Computed values

monoclinic HfO2 (space group P21/c), Nb on Hf's site next to a vacancy of O, in its lowest form at each charge by hybrid DFT (HSE06) (remark: not checked against measurements) → relaxation volume (charge -1, Fermi level at the valence band top) 0.0 Å³, relaxation volume (charge -1, Fermi level at the conduction band bottom) -0.1 Å³
bixbyite yttrium sesquioxide, Ni atom occupying an Y lattice site (NiY), Y site surrounded by 6 O atoms averaging 2.28 Å away, m_tot(q = -2) = 1 μB, m_tot(q = -3) = 0 μB, q = -3 not in its ground-state configuration by DD-r2SCAN (remark: it has rearranged away from the named sites; from an extrapolated curve; such values missed their lab check) → relaxation energy (charge -3, from the geometry of charge -2) 1.30 eV, Huang Rhys factor (charge -3, from the geometry of charge -2) 49
baddeleyite (zirconium(IV) oxide), defect pair of a N atom occupying an O lattice site and an Al atom occupying a Zr lattice site (NO–AlZr), charge +3, at a 3-fold site of O, C1 symmetry, atom: the defect's Al, with 4 O and 1 N as neighbours by DFT (r2SCAN) → on-site force constant (stiffest axis, with all other atoms held) 29.0 eV/Å², on-site force constant (middle axis, with all other atoms held) 20.8 eV/Å², on-site force constant (softest axis, with all other atoms held) 15.9 eV/Å²
bare, unpassivated (001) surface of the C54 polymorph of TiSi2, C atom (in CF; bonded to F, and to 2 Si and 2 Ti of the surface) of reacted CF2 (split into CF (on Si and Ti) and F (on Ti)), θ = 0.64 nm⁻² by PBEsol ΔSCF on r2SCAN+rVV10 geometries (remark: its lab check passed, but had no case like this; the thin slab distorts; the surface is metastable, as it has a lower form; other products may be lower) → core-level C 1s binding energy (from the Fermi level, calibrated to one measured line) 284.94 eV